Simulation summary

compound, space group, case, theory, remark, result, experiment
KLaF4, R-3m, -, r2SCAN, -, computed band gap Eg 7.03 eV, -
orthorhombic Na2CoO3, Fddd, -, r2SCAN, -, highest magnetic moment on any atom 0.83 Bohr magnetons; net magnetization 0.00 T; magnetic energy difference ΔE = E_other − EFM (lowest-energy other order) -14 meV per magnetic atom, -
tetragonal UNi4P2, P42/mnm, -, r2SCAN, -, density 9.87 g/cm3; energy above the convex hull of competing phases -34 meV atom⁻¹; cohesive energy Ec 5.14 eV/atom; DOS at the Fermi level 0.73 per eV per atom, -
rhombohedral Pd2Sn4Bi3, R-3m, -, r2SCAN, -, atomic volume 26.8 Å3/atom, -
orthorhombic KHo2CuSe4, Cmcm, -, r2SCAN, -, density 6.15 g/cm3; energy above the convex hull of competing phases -12 meV atom⁻¹, -
Na2SnS3, Cc, -, r2SCAN, -, atomic volume 26.8 Å3/atom, -
monoclinic MgF2·5H2O, C2/c, -, DD-r²SCANH, -, DD-r2SCANH minimum direct gap minus fundamental gap 0.06 eV, -
Sc2ClF5, Cmmm, -, r²SCAN+rVV10, -, net spin moment 0.00 μ_B/atom, -
Sr2NiCoO5, Ima2, -, r²SCAN+U, -, formation enthalpy -2.03 eV/atom, -
InCr(BO3)2, R-3, -, r²SCAN+U, the magnetic order is undecided, net spin moment 0.30 μ_B/atom, -
trigonal Ba2NiMoO6, P-3m1, -, r²SCAN+U, -, computed band gap Eg 2.23 eV, -
monoclinic Na2Ni2MnCl8, C2/m, -, r²SCAN+U, -, formation enthalpy -1.49 eV/atom, -
cubic TiMo, Fd-3m, -, r2SCAN, -, formation enthalpy -0.06 eV/atom, -
monoclinic TiPN3, C2/c, -, r2SCAN, -, compression modulus 233 GPa, -
Cs3CoO3I, P-1, -, r²SCAN+U+rVV10, -, computed direct gap Eg^dir 1.79 eV, -
chalcopyrite In0.5Ga0.5P, -, "gap: HSE06, wavelength: 589, thickness: 500", "r²SCAN+rVV10 with independent particles and HSE06's gap, at long wavelengths", -, independent-particle refractive index in the long-wavelength limit 3.01; Δn(ω→0) in the IPA 0.021, -
triclinic Na2Fe5F12, P-1, -, r²SCAN+U, -, density 3.49 g/cm3; energy above the convex hull of competing phases 57 meV atom⁻¹, -
monoclinic LiCrGe2O6, C2/c, -, r²SCAN+U, -, net spin moment 0.00 μ_B/atom, -
orthorhombic Mg2IrH5, Cmcm, -, G₀W₀@r²SCAN, -, computed difference between the direct and fundamental G0W0 band gaps without excitonic effects 0.04 eV, -
CsCuS, P63/mmc, -, HSE06, -, computed band gap Eg 1.33 eV, -
Mn3NiPd2As3, Amm2, -, r2SCAN, -, highest magnetic moment on any atom 4.00 Bohr magnetons; net magnetization 0.00 T; abs(P(EF)) 0.0 %; magnetic energy difference ΔE = E_other − EFM (lowest-energy other order) -5.7 meV per magnetic atom, -
Na2PtCl6, Fm-3m, -, "HSE06, on r²SCAN+rVV10's cells", -, HSE06 bandgap pressure coefficient dE_g/dP -83.3 meV per GPa, -
tetragonal CsCdSb, P4/nmm, -, HSEsol, -, net spin moment 0.00 μ_B/atom, -
tetragonal sodium bismuth disulfide, I41/amd, -, r2SCAN, -, net spin moment 0.00 μ_B/atom, -
tetragonal SrCrF4, P4/mmm, transition: Néel, "r²SCAN+U fit to orders, mean field", -, mean-field T_N from exchange constants fitted to magnetic orderings 109 K, -
orthorhombic Ag2CuAsS4, Pmn21, -, HSE06, -, computed band gap Eg 1.21 eV, -
h-lithium manganese borate, -, -, PBEsol, -, density 3.39 g/cm3, -
tetragonal SrLaCrO4, I4mm, -, r2SCAN, -, shear modulus G 89 GPa; elastic modulus (E) 224 GPa, -
FeB-type titanium monosilicide, -, -, PBE, -, formation enthalpy -0.77 eV/atom, formation enthalpy -0.853 eV/atom (298 K)
orthorhombic LiSmO2, Pnma, -, r2SCAN, -, formation enthalpy -3.07 eV/atom, -
orthorhombic Rb2NiP2, Cmcm, -, r2SCAN, -, density 3.59 g/cm3; energy above the convex hull of competing phases -39 meV atom⁻¹; cohesive energy Ec 3.15 eV/atom, -
monoclinic ZnTh2TiP2N8, C2, -, PBEsol, -, atomic volume 12.0 Å3/atom, -